DFT results

According to rMS-RPBEl, vanadium on the Ta site (12-fold site) in Ta$_3$B$_2$ (space group P4/mbm) (1 in 18) has a density of states within about 0.4 eV of the Fermi level of 0.287 states/eV per atom.
According to HSE06 hybrid DFT, the (11-20) facet of ordered Cs$_{0.5}$K$_{0.5}$CdP (space group P-3m1) (4.4 Å film) has a theoretical smallest direct gap of 1.555 eV.
At the r2SCAN meta-GGA level, Pt$_2$Pd$_4$GeSi$_2$ (space group P1) shows a density of states within about 0.4 eV of the Fermi level of 0.208 states/eV per atom.
According to MACE-MPA-0+D3(BJ) (machine-learned potential), a neutral N vacancy (next to 1 Sc and 5 Y) in Y3Sc2GaN6 (space group Cm) (36-atom cell, from the pure elements) has a formation energy of 3.07 eV.
At the optPBE-vdW level, Si substituting for Sn (5-fold site) in Ba2Pd4AuSn3 (space group P-4m2) (8.33% Si) shows a density of states within about 0.4 eV of the Fermi level of 0.526 states/eV per atom.
According to HSE06 hybrid DFT, the (100) facet of Ni$_5$Sn (space group Cmmm) (7.3 Å film) (remark: doubtful: the run may have ended in a false, metastable or unconverged electronic or spin state) has a density of states within about 0.2 eV of the Fermi level of 0.252 states/eV per atom, a spin polarisation near the Fermi level of -10.81 % and a largest spin moment on one atom of 0.932 μB.
According to r2SCAN+rVV10, a neutral vacant Cs site ($\mathrm{Va_{Cs}}$) in Cs$_2$V$_5$O$_{13}$ (space group I4mm) (40-atom cell) has a net spin moment of the cell of 1 μB and a largest spin moment on one atom of 0.306 μB.
According to OFR2, the (010) facet of Sr$_5$CaZn$_6$ (space group Cmmm) (8.0 Å film) has a density of states within about 0.2 eV of the Fermi level of 0.962 states/eV per atom.